First-principles data

clean Cu(111), surface Cu atom (bonded to 9 Cu, and to B of the adsorbate; level with the adsorbate-free surface's top heavy atom; one of 2 alike) beside the adsorbed product of the step B2H6 → H* + B2H5* (B2H6 dissociates at its B-H bond), coverage 1.14 per nm²; r2SCAN+rVV10 (remark: the product may have lower forms); shortest bond length Cu-Cu 2.47 Å; longest bond length Cu-Cu 2.55 Å; bond length Cu-B (to the adsorbate) 2.21 Å